At the r2SCAN+rVV10 level, an As dopant on a Se site (As_{Se}) in ordered Mg₀.₅Zn₀.₅Se (space group P4̄m2) (ordered alloy) (remark: this charge state isn't settled) shows a net atomic charge of As from Bader analysis, defect charge state +1 of -0.79 e.